Computed values

In2Se3 (space group #109) | r²SCAN+rVV10 | energy separation ΔE to the next valence band 0.00 eV
Ti4V(PO4)6 (space group R-3) | r²SCAN+U | mean Bader effective charge Q_B of Ti 2.51 e | mean Bader effective charge Q_B of V 1.64 e | mean Bader effective charge Q_B of P 3.91 e | mean Bader effective charge Q_B of O -1.46 e